## (101) face of alpha-cristobalite SiO2 carrying 4.9 hydroxyls per square nanometre as single silanols, F atom (in C2F4; bonded to C; one of 4 alike) of reacted C2F4 (turned into C2HF4O (with OH from the slab, on Si)), surface coverage 0.61 nm⁻²
PBEsol ΔSCF on r²SCAN+rVV10 geometries results
remark: its lab check passed, but had no case like this; other products may be lower
core-level F 1s binding energy (from the vacuum level of the adsorbate-free surface, calibrated to one measured line): 692.65 eV

## the reaction (Cp)* → cyclo[CCHCHCHCH]* + H* on Si-terminated PtSi(011) (axes b < a < c)
harmonic transition-state theory on RPBE//rev-vdW-DF2 results
remark: no saddle, as the path falls straight to the products
log10 of the forward rate constant in s⁻¹ (200 °C): 2.0
log10 of the forward rate constant in s⁻¹ (300 °C): 4.1
log10 of the forward rate constant in s⁻¹ (400 °C): 5.5
log10 of the backward rate constant in s⁻¹ (300 °C, per site at unit coverages): 0.4

## InGaZnO4 (amorphous, quench rate = 270 K/ps), Zn atom (neighbours O at 1.95, 1.96 and 2.07 Å; nearest metal Ga at 2.96 Å; 2.04 Å from the defect) with the most spin in its sphere at an O vacancy (charge +1; the missing O was bonded to 1 In and 2 Zn; nearest metals Zn at 1.9 Å, Zn at 2.0 Å, In at 2.7 Å, Ga at 3.6 Å and Zn at 3.6 Å)
HSE06 on r²SCAN geometries results
remark: not checked against measurements; a learned potential made the glass; the isotropic part lacks core polarization; this form is never the stable one in HSE06
isotropic ⁶⁷Zn hyperfine coupling: 296 MHz
principal ⁶⁷Zn hyperfine value (smallest in size): 286 MHz
principal ⁶⁷Zn hyperfine value (middle in size): 288 MHz
principal ⁶⁷Zn hyperfine value (largest in size): 312 MHz

## the reaction cyclo[CCHCHCHCH]* → CHCHCHCHC* on Co(0001)
r²SCAN+rVV10//rev-vdW-DF2 results
remark: the same calculation in rev-vdW-DF2 missed its lab check
activation barrier from the adsorbed reactant: 0.42 eV

## Mo(110) surface with a 1/2 ML (2×1) oxygen overlayer in threefold sites, surface Mo atom (bonded to 10 Mo, and to O of the adsorbate; 1.2 Å below the adsorbate-free surface's top heavy atom) beside reacted Si(OEt)4 (split into C6H15O3Si (on Mo and O) and C2H5O (on Mo)), surface coverage 0.89 nm⁻²
RPBE ΔSCF on r²SCAN+rVV10 geometries results
remark: its lab check passed, but had no case like this; other products may be lower
core-level Mo 3d5/2 binding energy (from the Fermi level, calibrated to one measured line): 227.79 eV
core-level Mo 3d5/2 binding-energy shift (relative to the substrate's own line): -0.10 eV

## RhGe (space group Pnma), r2SCAN structure, axes b < a < c
LAK results
mean Fermi velocity: 4.90 ×10⁵ m/s

## Si(001)-2×1, clean, simulated with four surface dimers per cell, reaction Ge2H6(g) → GeH3* + GeH3* (dissociative adsorption; the two halves go to facing atoms of two dimer rows) at whichever two nearby dimer atoms give the lowest path (bare Si and bare Si), in-plane supercell area 1.18 nm²
r²SCAN+rVV10 results
remark: a state with two lone dangling bonds may have a lower, spin-polarized form; its electronic state is in doubt
length of the new Ge-Si bond in the product (shorter of two): 2.38 Å
length of the new Ge-Si bond in the product (longer of two): 2.38 Å

## F at the asymmetric 35.4° grain boundary (1 -4 1)/(-11 -4 5) (Σ27) in L12 Al3Sc, lowest-energy structure located, 1.88 solutes per nm²
LAK + Landauer transport results
remark: the same calculation in r2SCAN missed its lab check on pure metals' clean boundaries; the solute changed the boundary's structure
specific resistance added to the clean boundary's: 0.214 fΩ m²
specific resistance: 2.00 fΩ m²
mean electron reflection probability (incident from the (1 -4 1) grain): 53.8 %
mean electron reflection probability (incident from the (-11 -4 5) grain): 52.7 %
Landauer conductance per area: 0.2665 ×10¹⁵ S/m²

## β-Si3N4 (space group P63/m, hexagonal), native Si interstitial (Si_i), spin state with total moment 1 μB for defect charge +1 and 0 μB for defect charge 0
DD-r²SCAN results
remark: the spin is unsure; such barriers missed their lab check, and real ones can be far lower
Marcus capture barrier (electron capture at charge +1): 0.79 eV

## monoclinic HfO2 (space group P21/c, monoclinic), Hf vacancy (VHf), charge +1, spin 1/2, about C1 symmetry, nucleus: Hf with 7 O at 2.03 to 2.19 Å, 2.18 Å from the atom with the most spin
DD-PBE0 on HSE06 geometries results
remark: a lower, rearranged state exists; the state is in doubt
net spin on the atom (in its Voronoi cell): -0.013 electrons

## gaseous LiBr
PBE0-D3(BJ) results
Li-Br distance (centre to ligand): 2.170 Å
intrinsic atomic orbital charge on the central Li: 0.86 e
Bader charge on the central Li: 0.92 e

## unpassivated Ru(0001) surface, reaction W(CO)5* → W(CO)4* + CO* (further dissociation; following W(CO)6 → W(CO)5* + CO*; the grafted W is bonded to four Ru of the surface), in-plane supercell area 1.01 nm²
rev-vdW-DF2//r²SCAN+rVV10 results
remark: not checked against measurements; the initial surface has a lower form
reaction energy: -0.28 eV

## aqueous-phase scission of the silicon–tin bond in Si(OH)3-SnH3 (a molecular model for SiGeSn) by the OH⁻ ion, 3 additional explicit water molecules, 1 M etchant, associative mechanism
ωB97M-V/C-PCM//B3LYP-D4 results
remark: this method missed its lab check
Gibbs energy of the reactant complex relative to the separated reactants (25 °C): -20.3 kJ/mol
Gibbs energy of the first transition state relative to the separated reactants (Si-O forms and H transfer, 25 °C): 25.7 kJ/mol
Gibbs energy of the first intermediate relative to the separated reactants (adduct, 25 °C): 1.0 kJ/mol
Gibbs energy of the second transition state relative to the separated reactants (Si-Sn breaks, 25 °C): 12.2 kJ/mol
Gibbs energy of the second intermediate relative to the separated reactants (with the bond broken and a new group on the center, 25 °C): -94.2 kJ/mol
Gibbs energy of the third transition state relative to the separated reactants (H transfer, 25 °C): -43.7 kJ/mol

## amorphous Al2O3 film surface with an areal OH density of 7.2/nm², reaction MoOCl4 → MoOCl3* + Cl*, in-plane cell area 1.11 nm²
r²SCAN+rVV10 results
remark: one patch of a glass that a learned potential made; the slab has a lower form
length of the new Mo-O bond in the product: 2.12 Å
length of the new Cl-Al bond in the product: 2.19 Å

## monoclinic ZrO2 (space group P21/c, monoclinic), H-H pair (H_i–H_i), charge 0, atom: Zr with 2 H at 2.06 to 2.11 Å and 7 O at 2.09 to 2.27 Å, 2.1 Å from the defect
r²SCAN ΔSCF results
remark: such values missed their lab check, which had only other elements
core-level Zr 3d binding-energy shift (relative to the perfect crystal): -0.01 eV
initial-state part of the Zr 3d shift (relative to the perfect crystal): 0.05 eV
final-state (screening) part of the Zr 3d shift (relative to the perfect crystal): -0.06 eV

## near-interface O vacancy in SiO2/Si(110), 3.5 Å from interface 1 in a-SiO2, coordinated by 2 Si
DFT-HSE06 results
remark: one site in one model
net spin moment (charge state +2): 0.00 μB
shortest distance across the vacancy, Si-Si (charge state +2): 4.31 Å

## amorphous TiO2 film surface with an areal OH density of 4.1/nm², tetrakis(dimethylamido)hafnium adsorbed on a full inhibitor layer of butanethiol (bound by BuSH + OH* → C4H9S* + H2O; 2.7 per nm²), less one molecule per cell,, in-plane cell area 1.46 nm²
HSE06-D3(BJ)//r²SCAN+rVV10 results
remark: not checked against measurements; one patch of a glass that a learned potential made
molecular adsorption energy (negative if bound): -2.00 eV

## clean In0.5Ga0.5P(110), reaction PH3(g) → PH2* + H* (dissociative adsorption; PH2 goes to the Ga atom and H to the P atom) at two bonded surface atoms (bare Ga and bare P), 1.36 nm² cell
rev-vdW-DF2//r²SCAN+rVV10 results
remark: not checked against measurements; one random arrangement of the alloy
adsorption energy before reaction (negative if bound): -0.67 eV
reaction energy (from the separated reactants to the product): -0.68 eV

## free-standing rock-salt (Fm-3m) GaN(100) slab with 6 cation layers, no adsorbates
HSE06 on r²SCAN+rVV10 geometries results
remark: not checked against measurements; the k-mesh can miss a band edge
ionisation energy (mean of both faces): 5.12 eV
electron affinity (mean of both faces): 3.77 eV
calculated band gap (counting any surface states): 1.34 eV

## substrate-free Hf0.5Zr0.5O2 film 16 cation layers thick, cut parallel to the (011) plane of the monoclinic P21/c crystal, alternating Hf and Zr planes, bare surfaces
r²SCAN+rVV10 results
remark: not checked against measurements
mean bond length of O bound to 2 cations (at the face with the lower vacuum level): 1.98 Å
mean Bader charge of O bound to 2 cations (at the face with the lower vacuum level): -1.21 e
mean bond length of O bound to 3 cations (at the face with the lower vacuum level): 2.13 Å
mean Bader charge of O bound to 3 cations (at the face with the lower vacuum level): -1.33 e

## amorphous Ga2O3, Ga atom (neighbours O at 1.84, 1.92, 1.97 and 2.02 Å; H at 1.71 Å; nearest metal Ga at 2.87 Å; 1.7 Å from the defect) at an O vacancy holding one H (charge +1; as H on metal; the missing O was bonded to 3 Ga; nearest metals Ga at 1.7 Å, Ga at 1.9 Å, Ga at 2.5 Å, Ga at 3.1 Å and Ga at 3.5 Å)
LAK on r²SCAN geometries results
remark: such values missed their lab check; a learned potential made the glass; the sign means little, as η is near 1
quadrupole coupling C_Q of ⁷¹Ga: -14.2 MHz
field-gradient asymmetry η: 0.99

## gaseous Co(OAc), name: (acetato)cobalt
ωB97M-V without VV10//ωB97X-D3(BJ) results
remark: not checked against measurements
mean static electronic polarizability: 9.11 Å³

## TiN(100) (clean surface), reaction [C2H3O2]* + Ru(tmm)(CO)3 → [C2H3O2]Ru(tmm)(CO)2* + CO (Ru(tmm)(CO)3 = tricarbonyl(trimethylenemethane)ruthenium) at a full inhibitor layer of acetic acid (bound by AcOH → C2H3O2* + ½ H2; 5.6 per nm²), less one molecule per cell,, 1.78 nm² supercell, gas pressure 10 Pa
transition-state theory on r²SCAN+rVV10 results
remark: not checked against measurements; an upper limit; from a constrained structure, not a true saddle; other bonds change too; the true top may be higher; with estimated vibrations
Arrhenius activation energy of the reaction from the adsorbed state (250 °C): 1.96 eV
log10 of the prefactor of the reaction from the adsorbed state in s⁻¹ (250 °C): 13.1
log10 of the rate constant of the reaction from the adsorbed state in s⁻¹ (250 °C): -5.8
log10 of the reaction probability per collision (250 °C): -13.1

## SiN:H (Si-rich, amorphous, H content 13 at.%, model Si52N56H16), reaction Si-N + H2O → Si-OH + H-N of one molecule with one Si-N bond, one representative bond, length 1.75 Å, reacting Si center with 1 H and 3 N neighbors, departing N with 3 Si at 108° and 125° relative to the bond
r²SCAN+rVV10 results
remark: the glass is a bond-switching model
calculated gap of the cell at Γ (before the molecule comes): 2.51 eV
calculated gap of the cell at Γ (with the molecule beside it, before it reacts): 2.49 eV

## an extra Al atom in amorphous WO3, charge +3, Fermi level at mid-gap, mean over cells' lowest sites
r²SCAN+rVV10 on r²SCAN geometries results
remark: not checked against measurements; a learned potential made the glass
solution energy (against bulk Al): -7.96 eV
solution energy (against a free Al atom): -11.69 eV

## gaseous B(AsH3), name: (arsine)boron
CCSD(T)//ωB97X-D3(BJ) results
remark: not checked against measurements
vertical ionization energy: 6.79 eV
adiabatic ionization energy: 6.66 eV
vertical electron affinity: 0.40 eV
adiabatic electron affinity (the anion is in loosely held pieces): 0.79 eV
anion vertical detachment energy (the anion is in loosely held pieces): 0.86 eV

## gas-phase dissociation AlHMeCl⁺ → AlHMe + Cl⁺
ωB97M-V//ωB97X-D3(BJ) results
remark: not checked against measurements
dissociation energy at 0 K: 8.43 eV

## amorphous In-Ga-Zn-O (In:Ga:Zn = 3:1:1), O atom (bonded to 1 In, 1 Ga and 1 Zn; to 2 In, 1 Ga and 1 Zn without the defect; 2.56 Å from the defect) at an O vacancy (charge +2; the missing O was bonded to 2 In and 2 Zn; nearest metals Zn at 2.2 Å, Zn at 2.7 Å, In at 2.9 Å, Ga at 3.1 Å and Ga at 3.1 Å)
DFT-r2SCAN results
remark: not checked against measurements; a learned potential made the glass; without the cell's charged background, about 0.2 eV higher per unit of positive charge; with the core hole its sign may differ
initial-state O 1s binding-energy shift (relative to its element's mean in the defect-free film): 0.16 eV
initial-state O 1s binding-energy shift (relative to the same atom without the defect): 0.03 eV

## gas-phase reaction SbCl3(OH2) → SbCl3 + H2O
ωB97M(2)//PBE0-D3(BJ) results
remark: not checked against measurements; a ligand is only loosely held
bond dissociation enthalpy at 298 K: 27.6 kJ/mol

## rhombohedral AlLaO3 (space group R-3c, rhombohedral), substitutional Au impurity at the Al site (AuAl)
DD-RSH-CAM results
remark: this charge state isn't settled
distance from the Au atom to its nearest neighbour, O (charge +2): 1.94 Å
displacement of the Au atom from the lattice site (charge +2): 0.00 Å
distance from the Au atom to its nearest neighbour, O (charge +1): 1.96 Å
displacement of the Au atom from the lattice site (charge +1): 0.00 Å
distance from the Au atom to its nearest neighbour, O (charge 0): 2.08 Å
displacement of the Au atom from the lattice site (charge 0): 0.00 Å

## an isolated pair of neutral Na and Re atoms, lowest electronic state found, spin-unrestricted
scalar-relativistic r²SCAN results
remark: spin-contaminated, so the true ground state's may differ
net number of unpaired spins (2.6 Å apart): 4

## first transition state in the aqueous oxidation of the Ge-Si bond of Ge(SiH3)2F-SiH3 (a cluster model of SiGe) by peracetic acid, 3 further explicit waters, etchant at 1 mol/L, multistep oxidation; at this point: Si-O forms and H transfer
B3LYP-D4/C-PCM results
Ge-Si distance (bond to the leaving group): 2.395 Å
magnitude of the imaginary frequency: 60 cm-1